| crystal | symmetry | theory | density [g/cm³] | energy above competing phases [meV/atom] |
|---|---|---|---|---|
| Rb3Sn2HO3 | P-3m1, No. 164 | vdW-DF3-opt2 | 3.91 | 121 |